Computed values

Within PBEsol + Boltzmann transport with electron-phonon scattering, L12 Ni₃Si (remark: the same calculation in r2SCAN missed its lab check on Hall coefficients for a constant mean free path) is found to have an ordinary low-field Hall coefficient RH at 295 K (negative for electrons) of -10.7 ×10⁻¹⁰ m³/C and a Hall mobility limited by electron-phonon scattering at T = 295 K of 31 cm2/V·s.
Within LAK + Boltzmann transport with a constant relaxation time, La11Ni4In9 [Cmmm] (r2SCAN structure, axes c < a < b) (remark: the same calculation in r2SCAN missed its lab check on Hall coefficients for a constant mean free path; the mean Hall coefficient's sign depends on the scattering that is assumed; may not be converged; so anisotropic that a polycrystal's value can lie far from the mean) is found to have an ordinary Hall effect (OHE) coefficient in a weak a-axis magnetic field at 295 K (negative for electrons) of -8.13 ×10⁻¹⁰ m³/C, a 295 K ordinary Hall coeff. (low field, B along b, − for electrons, + for holes) of -8.12 ×10⁻¹⁰ m³/C, a low-field ordinary Hall coeff. (295 K, B ∥ c, n-type negative) of -22.7 ×10⁻¹⁰ m³/C and a 295 K ordinary Hall coeff. (low field, avg. over directions, − for electrons, + for holes) of -13.0 ×10⁻¹⁰ m³/C.
antiperovskite Ca₃AuN (r2SCAN-relaxed structure) was studied in HSE06 + Boltzmann transport with a constant mean free path (remark: the same calculation in r2SCAN missed its lab check; the mean Hall coefficient's sign depends on the scattering that is assumed), where its ordinary low-field Hall coefficient RH at 295 K (negative for electrons) equals -1.09 ×10⁻¹⁰ m³/C.
Li3 Pd1 [Fm3̄m] (r2SCAN-relaxed structure) was studied in HSE06 + Boltzmann transport with a constant relaxation time (remark: the same calculation in r2SCAN missed its lab check on Hall coefficients for a constant mean free path), where its ordinary low-field Hall coefficient RH at 295 K (negative for electrons) equals 0.457 ×10⁻¹⁰ m³/C.
Nb₂InC MAX phase (r2SCAN-relaxed structure) was studied in r2SCAN with spin–orbit coupling + Boltzmann transport with a constant mean free path (remark: the same calculation in r2SCAN missed its lab check), where its ordinary Hall effect (OHE) coefficient in a weak a-axis magnetic field at 295 K (negative for electrons) equals -1.24 ×10⁻¹⁰ m³/C, its low-field ordinary Hall coeff. (295 K, B ∥ c, n-type negative) equals 0.311 ×10⁻¹⁰ m³/C and its 295 K ordinary Hall coeff. (low field, avg. over directions, − for electrons, + for holes) equals -0.722 ×10⁻¹⁰ m³/C.
BaPd [Cmcm] (r2SCAN structure, axes a < c < b) was studied in r2SCAN with spin–orbit coupling + Boltzmann transport with a constant mean free path (remark: the same calculation in r2SCAN missed its lab check; the mean Hall coefficient's sign depends on the scattering that is assumed; so anisotropic that a polycrystal's value can lie far from the mean), where its ordinary Hall effect (OHE) coefficient in a weak a-axis magnetic field at 295 K (negative for electrons) equals 15.2 ×10⁻¹⁰ m³/C, its 295 K ordinary Hall coeff. (low field, B along b, − for electrons, + for holes) equals 102 ×10⁻¹⁰ m³/C, its low-field ordinary Hall coeff. (295 K, B ∥ c, n-type negative) equals -67.5 ×10⁻¹⁰ m³/C and its 295 K ordinary Hall coeff. (low field, avg. over directions, − for electrons, + for holes) equals 16.5 ×10⁻¹⁰ m³/C.
Within HSE06 + Boltzmann transport with a constant relaxation time, CsCl-type MgPd [Pm3̄m] (r2SCAN-relaxed structure) (remark: the same calculation in r2SCAN missed its lab check on Hall coefficients for a constant mean free path; the lattice has imaginary phonons at 295 K in one or more functionals) is found to have an ordinary low-field Hall coefficient RH at 295 K (negative for electrons) of -0.198 ×10⁻¹⁰ m³/C.
Within LAK + Boltzmann transport with a constant mean free path, Pd2 Y3 [R3̄] (r2SCAN-relaxed structure) (remark: the same calculation in r2SCAN missed its lab check; a lower, magnetic state may exist) is found to have an ordinary Hall effect (OHE) coefficient in a weak a-axis magnetic field at 295 K (negative for electrons) of 0.148 ×10⁻¹⁰ m³/C, a low-field ordinary Hall coeff. (295 K, B ∥ c, n-type negative) of -2.07 ×10⁻¹⁰ m³/C and a 295 K ordinary Hall coeff. (low field, avg. over directions, − for electrons, + for holes) of -0.592 ×10⁻¹⁰ m³/C.
Within HSE06 + Boltzmann transport with a constant relaxation time, Ga1 Pt1 [P2₁3] (r2SCAN-relaxed structure) (remark: the same calculation in r2SCAN missed its lab check on Hall coefficients for a constant mean free path) is found to have an ordinary low-field Hall coefficient RH at 295 K (negative for electrons) of 7.00 ×10⁻¹⁰ m³/C.
CoSn-type NiIn (r2SCAN-relaxed structure) was studied in HSE06 + Boltzmann transport with a constant mean free path (remark: the same calculation in r2SCAN missed its lab check; so anisotropic that a polycrystal's value can lie far from the mean), where its ordinary Hall effect (OHE) coefficient in a weak a-axis magnetic field at 295 K (negative for electrons) equals 1.25 ×10⁻¹⁰ m³/C, its low-field ordinary Hall coeff. (295 K, B ∥ c, n-type negative) equals -15.2 ×10⁻¹⁰ m³/C and its 295 K ordinary Hall coeff. (low field, avg. over directions, − for electrons, + for holes) equals -4.23 ×10⁻¹⁰ m³/C.
As3 Mo2 [C2/m] (crystal structure from r²SCAN, cell edges b, c, a in order of increasing length) was studied in PBEsol + Boltzmann transport with a constant mean free path (remark: the same calculation in r2SCAN missed its lab check; a component's sign depends on the scattering that is assumed; so anisotropic that a polycrystal's value can lie far from the mean), where its 295 K ordinary Hall coeff. (low field, avg. over directions, − for electrons, + for holes) equals 3.17 ×10⁻¹⁰ m³/C.
CaC2-type YC₂ (r2SCAN-relaxed structure) was studied in PBEsol + Boltzmann transport with a constant relaxation time (remark: the same calculation in r2SCAN missed its lab check on Hall coefficients for a constant mean free path), where its ordinary Hall effect (OHE) coefficient in a weak a-axis magnetic field at 295 K (negative for electrons) equals -2.92 ×10⁻¹⁰ m³/C, its low-field ordinary Hall coeff. (295 K, B ∥ c, n-type negative) equals -1.62 ×10⁻¹⁰ m³/C and its 295 K ordinary Hall coeff. (low field, avg. over directions, − for electrons, + for holes) equals -2.49 ×10⁻¹⁰ m³/C.